Calculated properties

bare Ru(0001), ordered monolayer of the phosphonic acid C6H6F9O3P (R-PO(OH)2 → RPO3H* + ½ H2, R = 1H,1H,2H,2H-perfluorohexyl) / BEEF-vdW on rev-vdW-DF2 geometries (remark: this kind of calculation missed its lab check) / surface coverage that minimizes the energy per molecule (out of 2.27, 2.65 and 3.17): 3.17 molecules/nm²
amorphous In-Ga-Zn oxide (In:Ga:Zn = 2:3:1), In atom (neighbours O at 2.04, 2.09, 2.09 and 2.20 Å; H at 2.08 Å; nearest metal In at 3.16 Å; 2.08 Å from the defect) at an O vacancy holding one H (charge 0; as H on metal; the missing O was bonded to 3 In; nearest metals In at 2.0 Å, In at 2.1 Å, Ga at 2.4 Å, In at 2.6 Å and Ga at 3.1 Å) / LAK on r2SCAN geometries (remark: not checked against measurements; a learned potential made the glass; it may ionize in a larger cell; the isotropic part lacks core polarization; this form is never the stable one in HSE06) / isotropic hyperfine constant A$_{iso}$ of ¹¹⁵In: 74.3 MHz / smallest-magnitude eigenvalue of the In-115 hyperfine matrix: 69.8 MHz / intermediate-magnitude principal value of the ¹¹⁵In hyperfine tensor: 70.9 MHz / principal value of A(¹¹⁵In) with the largest magnitude: 82.0 MHz
indium zinc oxide (amorphous, 1 In per 1 Zn), In atom (bonded to 6 O; 3.62 Å from the defect) at an O vacancy (charge +2; the missing O was bonded to 2 In and 2 Zn; nearest metals Zn at 2.1 Å, In at 2.3 Å, Zn at 2.5 Å, In at 3.0 Å and In at 3.6 Å) / LAK on r2SCAN geometries (remark: such values missed their lab check, which had only other elements; a learned potential made the glass; includes a lasting rearrangement of the glass) / ¹¹⁵In NMR quadrupolar coupling parameter C_Q: 216 MHz
amorphous SiO$_2$ with 4.1 OH/nm², band of the bend of OH bonded to Si (the 2nd highest in wavenumber of 3 such; 2 modes per cell) at the reacting site before the step O-H* + O-MoOCl3* → (O)2MoOCl2* + HCl (earlier: MoOCl4 binds at O-H and loses Cl as HCl), A$_{cell}$ = 1.5 nm² / PBEsol (remark: not checked against measurements; one small patch, and a learned potential made the glass) / IR band intensity per simulation cell (electric field along the surface normal): 12 km/mol
pristine Al(111), F atom (bonded to 2 Al of the surface; one of 2 alike) of the adsorbed product of the step WF5* → WF4* + F* (earlier: WF6 dissociates at its bond to F), adsorption density 0.91 nm⁻² / r2SCAN ΔSCF on r2SCAN+rVV10 geometries (remark: not checked against measurements; not fully relaxed in its magnetic state; may be in another magnetic state; the product may have lower forms) / BE(F 1s) + Φ(adsorbate-free surface) − BE(F 1s, F bonded to W in WF$_6$ gas): -3.43 eV / F 1s BE shift, initial-state part (adsorbate-free surface WF added, reference: F bonded to W in gas-phase WF$_6$): -1.07 eV / electronic relaxation part of the work-function-corrected fluorine 1s XPS shift vs. F attached to W in WF$_6$ vapour (Φ of the adsorbate-free surface added): -2.36 eV
first transition state in the aqueous cleavage of the Si-H bond of Si(SiH3)(OH)2-H (a cluster model of silicon) by HF2⁻ with NH4⁺, 3 further explicit waters, etchant at 1 mol/L, its parts already together, associative path; at this point: Si-F forms / B3LYP-D4/C-PCM / distance between the central Si and the leaving H: 1.480 Å / magnitude of the imaginary frequency ν‡: 78 cm-1 / length of the partially formed Si-F bond: 2.488 Å / entering group–reaction centre–leaving group angle: 79 deg
Rh (rhodium) [No. 225], stretched along [211], otherwise unconstrained / PBEsol (remark: the same calculation in r2SCAN missed its lab check; in r2SCAN an instability sets in before the peak) / ideal tensile strength (ITS, first local maximum in true stress): 31.9 GPa
otherwise H-covered Si(001)-2×1, band of the rock of SiH3 bonded to Ge (2 modes per cell) at the reacting site after the step SiH3CH3(g) → SiH3* + CH3* (at neighbouring atoms of two dimers in one row (bare Ge and bare Ge)), 2.4 nm² cell / rev-vdW-DF2 (remark: not checked against measurements; the product may have lower forms) / IR band intensity per simulation cell (electric field along the surface normal): 0.9 km/mol
indium zinc oxide (amorphous, 1 In per 3 Zn), O atom (neighbours Zn at 1.88 Å (which has 3 O), Zn at 1.95 Å (4 O), Zn at 1.99 Å (4 O), Zn at 2.00 Å (4 O); 3.8 Å from the defect) at an O vacancy with one H 3.4 Å away (charge -1; as H on metal; the missing O was bonded to 3 In and 1 Zn; the metals nearest to the vacant site are In at 1.7 Å, Zn at 2.0 Å, Zn at 2.2 Å, Zn at 2.7 Å and Zn at 3.0 Å) / r2SCAN ΔSCF (remark: not checked against measurements; a learned potential made the glass; it may ionize in a larger cell; metals trap two of the electrons, and in HSE06 such forms are almost never as stable as charge +1; without the cell's charged background, about 0.2 eV higher per unit of positive charge) / ΔE$_B$(O 1s) with respect to the pristine-film O average: 0.75 eV
zinc-blende ZnS [F-43m], Al on Zn's site next to a vacancy of Zn, in the lowest form on its migration path / HSE06 (remark: not checked against measurements) / lowest principal elastic dipole moment at charge -1 and E$_F$ = E$_v$ (positive sign: defect expands the lattice): -4.3 eV / intermediate principal double-force moment of the defect (elastic dipole, positive = expansive), charge -1, Fermi level at the top of the valence band: -4.1 eV / largest elastic dipole eigenvalue at charge -1, Fermi energy at the valence-band maximum (positive if the lattice expands): -3.5 eV
aqueous complexation reaction [Ti(H$_2$O)$_6$]³⁺ + NO$_3$⁻ = [Ti(NO$_3$)(H$_2$O)$_5$]²⁺ + H$_2$O, ligand, in any protonation state: nitrate / PBE0-D3(BJ)/SMD//B3LYP-D4 with no outer waters (remark: the same calculation in ωB97M-V/SMD missed its lab check; the method's mean absolute error on like measurements is 10.0 log units) / binding constant expressed as log10 K at 25 °C: 5.3
heavily doped InP (F-43m) with 1.56% substitution of In by Hg ([Hg] = 3.1×10²⁰ cm⁻³), periodic dopant array, charge state q = 0, cell fixed to the undoped r2SCAN+rVV10 lattice, no SOC / LAK on r2SCAN geometries (remark: the same calculation in HSE06 missed its lab check) / theoretical E$_g$(charged) − E$_g$(neutral) for the undoped host with as many holes in jellium: 0.005 eV / shift of the absorption edge to higher energy in the dopant-free host with the same number of holes in jellium: 0.213 eV / optical effective mass m*$_{opt}$ of the dopant-free host with as many holes and a uniform neutralizing background: 0.539 mₑ / unscreened plasma energy of the undoped host at the same hole concentration with a jellium background: 0.886 eV
clean (0001) surface of β-Si$_3$N$_4$, Cl atom (in Cl2Si; bonded to Si, and to Si of the surface) of the adsorbed product of the step SiCl3* → SiCl2* + Cl* (earlier: Si2Cl6 dissociates at its bond to SiCl3; SiCl3 = trichlorosilyl), adsorption density 0.67 nm⁻² / PBEsol ΔSCF on r2SCAN+rVV10 geometries (remark: its lab check passed, but had no case like this; the surface is metastable, as it has a lower form; the product may have lower forms) / binding energy E$_b$ of the chlorine 2p3/2 level with respect to the vacuum level of the surface without adsorbates (calibrated to one measured line): 205.82 eV
second intermediate of the Si(NH$_2$)F$_2$–N(SiH$_3$)$_2$ cluster (modelling silicon nitride) during aqueous cleavage of its Si–N bond by H$_3$PO$_4$ with H$_3$O⁺, 3 further explicit waters, etchant at 1 mol/L, its parts already together, associative path; at this point: adduct / B3LYP-D4/C-PCM / distance between the central Si and the leaving N: 1.790 Å
otherwise clean Si0.75Ge0.25(001)-2×1, band of the Si-H stretch of SiH bonded to three Si (one mode per cell) at the reacting site before the step Cl* + H* → HCl(g) (at neighbouring atoms of two dimers in one row (Si-Cl and Si-H)), A$_{cell}$ = 2.4 nm² / r2SCAN+rVV10 (remark: not checked against measurements) / IR band intensity per simulation cell (electric field along the surface normal): 11 km/mol
La on Si's site near the interface of SiO2 on Si(001) (model 3), at a depth of 2.0 Å in amorphous SiO$_2$ from interface 2, 4-fold coordinated by O / HISS (remark: one site in one model; shallow levels aren't counted) / single stable charge state over the full range of E$_F$ in the Si gap: -1 e